DFT results

crystal; symmetry; method; average volume per atom [Å³/atom]
Sr2RuFeO6; #225; DFT-r2SCAN; 12.1